Calculations on the initial uptake of MoO2Cl2 after the inhibitor pivalic acid (100 Pa; a full layer wherever it stays) on clean Mo(110) compared with amorphous SiO<sub>2</sub> with an OH density of 4.1 nm⁻² (precursor supplied at 10 Pa) with transition-state theory on r2SCAN+rVV10 (no better than guessing on published processes) (remark: this method missed its lab check on sticking probabilities; first steps on ideal surfaces, not a film's selectivity; one patch of a glass that a learned potential made; the limits are for a further step that takes 1 s or no time; the slab has a lower form; this approach missed its lab check on selectivity) yield a minimum log10 ratio of the uptake rate on Mo(110) to that on SiO<sub>2</sub> at 250 °C of 0.7 and an upper limit of log10(R_Mo(110)/R_SiO<sub>2</sub>) for uptake at 250 °C of 5.0.